formula  symmetry  system  method  cell volume per atom [Å³ per atom]
B3As2Sb  Imm2  -1.5% uniaxial deformation along [010]  TM  14.7